Calculated properties

At the PBEsol on HSE06 geometries level, the Y_Zr-Cl_O complex in monoclinic zirconia (charge +1, spin 1/2, on the O site with 3 Zr at a mean 2.09 Å, about C1 symmetry, nucleus: Zr with 6 O at 2.02 to 2.30 Å and 1 Cl at 2.47 Å, 2.3 Å from the atom with the most spin) (remark: this charge is never the stable one; the isotropic part is numerically unsure by about 3 MHz; the isotropic part lacks core polarization) shows an isotropic ⁹¹Zr HFCC of 5.51 MHz.
According to DD-PBE0 on HSE06 geometries, the V_O-Y_Hf complex in HZO (HfZrO4) [Pc, no. 7] (polar orthorhombic phase, Hf and Zr in alternate (001) planes, charge 0, spin 1/2, on the O site with 2 Hf and 1 Zr at a mean 2.11 Å, about C1 symmetry, nucleus: Zr with 6 O at 2.03 to 2.22 Å, with the most spin) (remark: the isotropic part is numerically unsure by about 3 MHz; the isotropic part lacks core polarization) has an isotropic ⁹¹Zr HFCC of -81.0 MHz.